Calculated properties

## Ga1 Mg3 in R-3m, neutral missing Mg atom (V(Mg)) (site 1 of 2), simulation box of 32 atoms
r2SCAN meta-GGA results
mean outward shift of the defect site's first shell of neighbours: -0.070 Å
largest shift of a host atom: 0.383 Å

## Mn1 O8 Sb2 Sn1 in Cmmm
PBEsol+U results
remark: not the ground state
density of states within about 0.4 eV of the Fermi level: 0.135 states/eV per atom
spin polarisation near the Fermi level: 92.06 %
largest spin moment on one atom: 4.576 μB

## Sc2SeS in R3m, (11-20) surface, 9.1 Å film
r2SCAN meta-GGA results
density of states within about 0.2 eV of the Fermi level: 0.582 states/eV per atom

## Ba1 Cr1 O7 P2 in P-1
SOGGA11 results
largest spin moment on one atom: 3.706 μB

## Al3 Ti4 in Cmmm, Si incorporated on the Al sublattice (Si(Al)), 1-in-12 replacement
AM05 results
density of states within about 0.4 eV of the Fermi level: 0.683 states/eV per atom

## Sn2GeSi11 in P1, In substituting for Sn (next to 2 Si and 2 Sn), 1 in 4
r2SCAN meta-GGA results
lattice constant a: 3.874 Å
lattice constant b: 8.949 Å
lattice constant c: 9.774 Å
mean distance from the doped site to its 4 nearest neighbours: 2.654 Å
change in volume per atom: -0.321 %

## Y3NbO7 in C2221
SCAN results
mean electron mass: 1.16 electron masses

## Ca2IrCuN in P4/mmm, neutral B interstitial, 30-atom cell, from the pure elements
DFT (PBEsol) results
defect formation energy: 0.47 eV

## K3 Nb1 O2 S1 Se1 in Cm
r2SCAN meta-GGA results
remark: doubtful: the cell and its end members may not have kept one structure
energy of mixing from K3NbO2S2 and K3NbO2Se2 in the Fmm2 structure: -0.121 meV/atom

## LaIr2PdAl4 in R-3m, (10-10) surface, 4.9 Å film
r2SCAN meta-GGA results
surface energy: 1.47 J/m²

## tristrontium diarsenide in P-3m1
DFT (PBEsol) results
volume: 31.7 Å³ per atom

## C2 Ni1 Sc1, thin (100)-oriented layer, roughly 8 Å in thickness, outermost Ni sites occupied by Fe
r2SCAN meta-GGA results
remark: doubtful
work function: 3.84 eV